At the DFT (r2SCAN) level, PdU2S4 (Fdd2, #43) shows an electron DOS mass m_de of 4.4 m_0, an effective density of states in the conduction band at room temperature of 2.3e+20 cm^-3, a separation between the lowest conduction band and the next one of the same spin of 0.00 eV, an energy separation to the opposite-spin conduction band minimum of 0.93 eV, a hole effective mass m_h* of 2.8 m_0 and a hole density-of-states effective mass of 2.6 m_0.
According to DFT (r2SCAN), Rb2U2O7 (rubidium diuranate) (P2_1/c, #14) has an electron DOS mass m_de of 11 m_0, an effective density of states in the conduction band at room temperature of 9.6e+20 cm^-3, an energy separation to the next conduction band of 0.00 eV, a hole effective mass m_h* of 3.6 m_0, a hole density-of-states effective mass of 3.6 m_0 and an effective density of states for holes at room temperature of 1.7e+20 cm^-3.
At the r2SCAN+rVV10 level, RbYPuBr6 (P-31c, #163) shows an electron DOS mass m_de of 6.7 m_0, an effective density of states in the conduction band at room temperature of 4.3e+20 cm^-3, a separation between the lowest conduction band and the next one of the same spin of 0.00 eV, an energy separation to the opposite-spin conduction band minimum of 0.13 eV, a hole density-of-states effective mass of 20 m_0 and an effective density of states for holes at room temperature of 2.3e+21 cm^-3.
According to DFT (r2SCAN), Sr2Bi4Ti5O18 (P1) has an electron DOS mass m_de of 1.2 m_0, an effective density of states in the conduction band at room temperature of 3.3e+19 cm^-3, an energy separation to the next conduction band of 0.18 eV, a hole effective mass m_h* of 4.6 m_0, a hole density-of-states effective mass of 3.3 m_0 and an effective density of states for holes at room temperature of 1.5e+20 cm^-3.
At the r2SCAN+rVV10 level, RbGeVSe3 (P2_1/m, #11) shows an electron DOS mass m_de of 6.2 m_0, an effective density of states in the conduction band at room temperature of 3.9e+20 cm^-3, a separation between the lowest conduction band and the next one of the same spin of 0.00 eV, an energy separation to the opposite-spin conduction band minimum of 0.84 eV, a hole effective mass m_h* of 0.58 m_0 and a hole density-of-states effective mass of 1.2 m_0.
According to r2SCAN+rVV10, Cs4Ac3BiS8 (R-3m, #166) has an electron DOS mass m_de of 0.99 m_0, an effective density of states in the conduction band at room temperature of 2.5e+19 cm^-3, an energy separation to the next conduction band of 0.00 eV, a hole effective mass m_h* of 1.6 m_0, a hole density-of-states effective mass of 4.9 m_0 and an effective density of states for holes at room temperature of 2.7e+20 cm^-3.
At the DFT (r2SCAN) level, TbCuW2O8 (P-1, #2) shows an electron DOS mass m_de of 4.8 m_0, an effective density of states in the conduction band at room temperature of 2.6e+20 cm^-3, an energy separation to the next conduction band of 0.27 eV, a hole effective mass m_h* of 15 m_0, a hole density-of-states effective mass of 15 m_0 and an effective density of states for holes at room temperature of 1.5e+21 cm^-3.
At the DFT (r2SCAN) level, TlAg2AlF6 (R-3, #148) shows an electron DOS mass m_de of 0.72 m_0, an effective density of states in the conduction band at room temperature of 1.5e+19 cm^-3, an energy separation to the next conduction band of 2.18 eV, a hole effective mass m_h* of 5.7 m_0, a hole density-of-states effective mass of 7.4 m_0 and an effective density of states for holes at room temperature of 5.1e+20 cm^-3.
According to DFT (r2SCAN), SrRhF6 (R-3, #148) has an electron DOS mass m_de of 4.1 m_0, an effective density of states in the conduction band at room temperature of 2.1e+20 cm^-3, a separation between the lowest conduction band and the next one of the same spin of 2.56 eV, an energy separation to the opposite-spin conduction band minimum of 2.35 eV, a hole effective mass m_h* of 11 m_0 and a hole density-of-states effective mass of 13 m_0.
According to DFT (r2SCAN), Cr2S3 (chromium(III) sulfide) (P-3, #147) has an electron DOS mass m_de of 0.91 m_0, an effective density of states in the conduction band at room temperature of 2.2e+19 cm^-3, a separation between the lowest conduction band and the next one of the same spin of 0.00 eV, an energy separation to the opposite-spin conduction band minimum of 0.50 eV, a hole effective mass m_h* of 1.6 m_0 and a hole density-of-states effective mass of 4.1 m_0.
At the DFT (r2SCAN) level, LiAuC2 (P-6m2, #187) shows an electron DOS mass m_de of 0.59 m_0, an effective density of states in the conduction band at room temperature of 1.1e+19 cm^-3, an energy separation to the next conduction band of 3.12 eV, a hole effective mass m_h* of 0.94 m_0, a hole density-of-states effective mass of 2.7 m_0 and an effective density of states for holes at room temperature of 1.1e+20 cm^-3.
According to r2SCAN+rVV10, C12H12Ho2N2O16 (P-1) has an electron DOS mass m_de of 13 m_0, an effective density of states in the conduction band at room temperature of 1.2e+21 cm^-3, an energy separation to the next conduction band of 0.22 eV, a hole effective mass m_h* of 7.3 m_0, a hole density-of-states effective mass of 7.4 m_0 and an effective density of states for holes at room temperature of 5.1e+20 cm^-3.